crystal	space group	method	net magnetization [Bohr magnetons per atom]
La2Co2SnSi	P4mm, no. 99	r2SCAN	0.48